First-principles data

Formula, Case, Functional, Remark, Decadic logarithm of the forward rate coefficient in s⁻¹ at 200 °C, Decadic logarithm of the forward rate coefficient in s⁻¹ at 300 °C, Decadic logarithm of the forward rate coefficient in s⁻¹ at 400 °C, log10 of the backward rate constant in site⁻¹ s⁻¹ at 300 °C and unit coverages
the reaction Ru(chd)(CO)* → Ru(chd)* + CO* on Ru(10-11), "chd: 1,3-cyclohexadiene", harmonic transition-state theory on r²SCAN+rVV10//rev-vdW-DF2, "the same calculation in rev-vdW-DF2 missed its lab check on barriers; the barrier may be far too high, as the path may not begin at the reactant's lowest pose", 2.5, 4.5, 6.0, 6.4